DFT results

According to DFT-PBE, a vanadium-on-antimony substitution in TaSbO5 in Pm (1 out of 4) (remark: doubtful) has a substitution energy of -3.3 eV.

At the PET-OMAD-S (machine-learned potential) level, a (11-20)-oriented surface of SnCdSb2 in R3m (4.7 Å thin film) shows a surface energy of 0.4 J/m2.

At the r²SCAN+D3(BJ) level, a neutral aluminum-site vacancy (site 3 of 5) in ordered AlP0.8As0.2 in R3m (30-site supercell) (remark: doubtful: the moment doesn't fit the electron count, so bands are partly filled on this k-mesh) shows a calculated widest gap near the Fermi level of 0.953 eV and a calculated gap between filled and empty levels of 0.000 eV.

At the DFT-PBEsol level, TaTeF2 in P4/mmm shows a density of states within about 0.4 eV of the Fermi level of 0.538 states/eV per atom.